According to PBEsol+SOC, hexagonal Sc3Co2Al4 (space group P-6) (ferromagnetic (0001) planes stacked antiferromagnetically) (remark: doubtful: it includes the strain energy of another functional's geometry) has an energy relative to the ferromagnetic start of 2.29 meV per Co atom.

At the rMS-RPBEl level, Na2MgH4 (space group I4/mmm) (remark: doubtful) shows a mean electron effective mass of 0.49 electron masses.

At the PBEsol level, Zr3Ir2RhGa3 (space group P-62m) shows a formation energy of -0.88 eV per atom.

At the rigid-ion Morse (force field) level, hexagonal MgSc2SiO6 (space group P-6m2) shows a volume of 11.3 Å³ per atom.

According to PBEsol, tetragonal Rb2ZnGeSe4 (space group P42/mcm) has an energy relative to the I-42m order of 113.4 meV/atom.

According to MS0, rhombohedral YAlCO (space group R-3m) (-2.4% strain applied along the [11-20] axis) has a mean electron effective mass of 0.40 electron masses.

According to r²SCAN, SnGe4 (space group R-3m) has a formation energy of 0.08 eV per atom.

At the r²SCAN level, triclinic MnZnF4 (space group P-1) (remark: not the ground state) shows a volume of 12.1 Å³ per atom.